DFT results

Within HSE06 on r²SCAN+rVV10 geometries, La- and Mo-codoped o-ZrO2 (Pca2₁), La at 12.5% and Mo at 6.25% of the cation sublattice (zero stress, one Zr26La4Mo2O64 SQS supercell, coherent switching, oxygen moving across the cation planes, Pbcm pathway) (remark: not checked against measurements) is found to have a ferroelectric switching barrier of 176.3 meV per formula unit.
wurtzite AlN with Hf on 6.25% of the cation sites and compensating vacancies on 2.08% of the cation sites ((0001) film at -1% biaxial strain, one quasi-random Al44Hf3N48 cell, lowest unconstrained path found for polarization reversal in 48 formula units) was studied in HSE06 on r²SCAN+rVV10 geometries (remark: not checked against measurements), where its ferroelectric switching barrier equals 80.6 meV per formula unit.